orthorhombic Bi3GaO6 (Cmc2_1) by HSE06 → calculated bandgap energy 3.80 eV
TbCuTe2 (P3m1) by r²SCANh (remark: 4f levels left out) → calculated bandgap energy 1.25 eV
GaAlSb2 (P-4m2) by HSE06 → calculated bandgap energy 1.10 eV
hexagonal Cu3Ta7O19 (P6_3/m) by HSE06 → calculated bandgap energy 2.47 eV